Computed values

Compound	Symmetry	Functional	Density of states within about 0.2 eV of the Fermi level [states/eV per atom]	Mean Fermi velocity [10⁵ m/s]	Drude plasma energy (mean over directions) [eV]	Resistivity times mean free path, ρλ (mean over directions) [10⁻¹⁶ Ω m²]
TaW intermetallic	Cmmm	LDA	0.682	7.053	8.210	6.309